Calculated properties

According to SevenNet-l3i5 (machine-learned potential), LiHgBiF6 in P3, trigonal has a compression modulus of 51 GPa.